With ωB97M-V/SMD//B3LYP-D4, we obtain for the fourth transition state in the aqueous cleavage of the Si-N bond of Si(NHSiH3)2(NH2)-NHSiH3 (a cluster model of silicon nitride) by F⁻ with NH4⁺ (3 further explicit waters, etchant at 1 mol/L, its parts already together, associative path; at this point: Si-N breaks) a Si-N Wiberg bond order (bond to the leaving group) of 0.16, an intrinsic atomic orbital charge on the central Si of 1.81 e and an intrinsic atomic orbital charge on the leaving N of -1.00 e. Calculations on a strontium–yttrium defect pair (Sr_Hf–Y_Hf) in ferroelectric orthorhombic hafnium(IV) oxide (charge 0, spin 1/2, about C1 symmetry, nucleus: Y with 8 O at 2.10 to 2.53 Å, part of the defect, 4.34 Å from the atom with the most spin) with HSE06 (remark: a lower, rearranged state exists; the electron may be partly the host's own; the isotropic part lacks core polarization) yield an isotropic ⁸⁹Y hyperfine coupling a of -0.36 MHz and an axial ⁸⁹Y hyperfine coupling b (A∥ = a + 2b) of -0.31 MHz. With HSE06 (partly with r2SCAN force constants) + T-matrix, we obtain for an iron atom occupying an indium lattice site (Fe_In) in rhombohedral IGZO (space group R3m) (ordered structure, neutral charge state, 5 unpaired electrons) (remark: not checked against measurements; leaves out scattering by the defect's spin or reorientation; the real, disordered material conducts heat much less well) a lowest resonant phonon-scattering frequency (sharp or broad, from the scattering phase shifts) of 3.5 THz. Calculations on AlH(CH3)2Cl* + RuCl(CO)3* → Ru(CH3)Cl(CO)3* + AlH(CH3)Cl* on RuAl(110) (Al/Ru termination) with r2SCAN+rVV10//rev-vdW-DF2 (remark: this method puts whole depositions too far uphill; the slab's lower magnetic state isn't used) yield a reaction energy (each species adsorbed separately) of -0.62 eV. Calculations on an O atom (neighbours Ga at 1.85 Å (which has 4 O), Ga at 1.90 Å (3 O), Zn at 1.91 Å (3 O); 2.63 Å from the defect) at an O vacancy with one H 3.4 Å away (charge 0; as H on metal; the missing O was bonded to 1 Ga and 3 Zn; the metals nearest to the vacant site are Zn at 1.7 Å, Ga at 1.8 Å, Zn at 2.0 Å, In at 3.2 Å and Ga at 3.5 Å) in amorphous In-Ga-Zn oxide (In:Ga:Zn = 3:2:1) with HSE06 on r2SCAN geometries (remark: not checked against measurements; a learned potential made the glass; this form is never the stable one in HSE06) yield an isotropic ¹⁷O hyperfine coupling of -40.3 MHz, a principal ¹⁷O hyperfine value (smallest in size) of -28.7 MHz, a principal ¹⁷O hyperfine value (middle in size) of -28.9 MHz and a principal ¹⁷O hyperfine value (largest in size) of -63.2 MHz. With B3LYP-D4/C-PCM, we obtain for the first intermediate in the aqueous oxidation of the Si-Ge bond of SiH2(OH)-GeH3 (a cluster model of SiGe) by H2O2 with F⁻ (3 further explicit waters, etchant at 1 mol/L, its parts already together, multistep oxidation; at this point: adduct) a Si-Ge distance (bond to the leaving group) of 2.413 Å. With HISS, we obtain for P on Si's site with added H near the interface of SiO2 on Si(001) (model 3) (3.4 Å into the Si from interface 1) (remark: one site in one model; the same calculation in HSE06 missed its lab check) a transition level above valence band of Si (+2/0) of 0.45 eV. With RPBE, we obtain for hydrogen interfacial diffusion at the coincidence-lattice interface of Cu(111) against O-terminated SiO2 α-quartz (0001) (commensurate 4:1 interface supercell, rotated 0°, SiO2 strained 2.8%/2.8%) (remark: the same calculation in r2SCAN missed its lab check; an idealized interface) an energy of the substitutional H above the most stable state of H there of 0.00 eV and an energy of the interstitial H above the most stable state of H there of 0.11 eV. Calculations on a shorted MIM capacitor with a wurtzite Al0.67Sc0.33N(0001) dielectric and Mo(110) electrodes (8 cation planes thick, ordered alloy with zigzag chains of the rarer cation, at -2% biaxial strain, bcc Mo strained to fit the film, abrupt single-domain model) with RPBE on r2SCAN+rVV10 geometries (remark: the same calculation in r2SCAN+rVV10 missed its lab check; the electrode is strained by up to 6.3%; includes any change in the interface's bonding) yield a change in the electron barrier on polarization switching (pointing away from the electrode minus toward it) of -0.61 eV. Calculations on Mo–O bond cleavage in MoO2(OH)-OMoO2OH (a cluster model of MoO3) by HF together with H3O⁺ in aqueous solution (1 M preassembled etchant plus 3 more explicit water molecules, initial binding of the incoming ligand at the metal, not the lowest channel identified) with r2SCAN-D4/SMD//B3LYP-D4 (remark: this method missed its lab check; the metal has fewer neighbors than in many solids, so may react far more easily than its film; the metal may hold too few waters; ωB97M-V's barriers on metals are below measured ones; forms with a further bridge, which can be much lower, were left out) yield a Gibbs energy barrier at 25 °C (largest rise from the reactants or any minimum reached first) of 37.5 kJ/mol. With PBEsol on HSE06 geometries, we obtain for F on O's site next to Zn on Ga's site in β-Ga2O3 (space group C2/m) (charge +1, spin 1/2, on the Ga site with 4 O at a mean 1.84 Å and the O site with 3 Ga at a mean 1.91 Å, about C1 symmetry) a net spin on all the F atoms of 0.00 electrons, a net spin on all the Ga atoms of -0.02 electrons, a net spin on all the O atoms of 1.01 electrons and a net spin on all the Zn atoms of 0.01 electrons. With rev-vdW-DF2, we obtain for CH3CCHC(CH2)O/NiSi(010) (Ni/Si-terminated, axis convention b < a < c) a net Bader charge on the adsorbate of -1.92 e, a work function change on adsorption (one adsorbate per 1.16 nm²) of -0.67 eV and a highest harmonic wavenumber of the adsorbate of 3036 cm-1.